Calculated properties

r2SCAN meta-GGA run on Rh6In2Sn3B2 (space group P-62m) finished: width of hyperbolic range = 0.00 eV, mean interband ε2 from 800 to 2500 nm = 33
r2SCAN+rVV10 shifted to the HSE06 gap run on C6H6B2O4F2 (space group P-1) finished: refractive index at 589 nm (at 53° from b) = 1.51, refractive index at 589 nm (at 34° from a) = 1.87, refractive index at 589 nm (at 34° from c) = 1.95
r2SCAN meta-GGA run on Sc2CO (space group Pmmn) finished: interband ε2 (3 eV) = 6.3, interband ε2 (5 eV) = 7.0
r2SCAN meta-GGA run on MoFe4Ru (space group F-43m) finished: elastic constant (C11) = 285 GPa, elastic constant (C12) = 151 GPa, elastic constant (C44) = 106 GPa
r2SCAN+rVV10 run on K3Ho2ScTe6 (space group C2/m) finished: distance to the next valence band = 0.00 eV
HSE06 hybrid DFT run on ZnGa2Te3Se (space group P1) finished: calculated least direct gap = 2.00 eV, calculated band gap with spin-orbit coupling = 1.57 eV, calculated least direct gap with spin-orbit coupling = 1.75 eV
r2SCAN + spin-orbit coupling run on Ta3MnAl2C (space group Fd-3m) finished: spin magnetisation = 0.27 T
r2SCAN+rVV10 run on ordered Cs0.5Rb0.25K0.25Br (space group P2/m) finished: mean Bader charge (Cs) = 0.83 e, mean Bader charge (Rb) = 0.84 e, mean Bader charge (K) = 0.85 e, mean Bader charge (Br) = -0.84 e
r2SCAN shifted to the HSE06 gap run on calcium thioaluminate (space group Pnma) finished: onset of direct absorption at 1 per μm = 4.25 eV, calculated onset above band gap = 0.36 eV, onset of direct absorption at 10 per μm = 4.92 eV, direct absorption at 589 nm = 0.00 per μm, efficiency of an ideal solar cell 0.5 μm thick by direct absorption = 0.0 %
r2SCAN meta-GGA run on CrCo3Ni4 (space group I4/mmm) finished: interband ε2 (3 eV) = 18, interband ε2 (5 eV) = 4.7
r2SCAN meta-GGA run on La8In (space group C2/m) finished: colour CIELAB (L*) = 88, colour CIELAB (a*) = -2, colour CIELAB (b*) = 2, colour CIELAB (C*) = 2
r2SCAN meta-GGA run on Pd8CuBi2 (space group C2/m) finished: interband ε2 (0.5 eV) = 95, interband ε2 (0.75 eV) = 57, interband ε2 (1 eV) = 39, interband ε2 (1.25 eV) = 29, interband ε2 (1.5 eV) = 22, interband ε2 (2 eV) = 17
r2SCAN meta-GGA run on Na2AgInF6 (space group R3) finished: electron mass (in the ab plane) = 0.55 m_e, electron mass (along c) = 0.54 m_e
r2SCAN meta-GGA run on LaAuO2 (space group R-3m) finished: volume = 19.4 Å³/atom
r2SCAN meta-GGA run on Ca2Pt2InSn3 (space group Cm) finished: states at the Fermi level per eV per atom of its element (Ca 3d) = 0.26, states at the Fermi level per eV per atom of its element (Pt 5d) = 0.19, states at the Fermi level per eV per atom of its element (In 5s) = 0.10, states at the Fermi level per eV per atom of its element (In 5p) = 0.26, states at the Fermi level per eV per atom of its element (Sn 5s) = 0.082, states at the Fermi level per eV per atom of its element (Sn 5p) = 0.29
r2SCAN meta-GGA run on UPd2Si2 (space group I4/mmm) finished: width of hyperbolic range = 0.00 eV, mean interband ε2 from 800 to 2500 nm = 36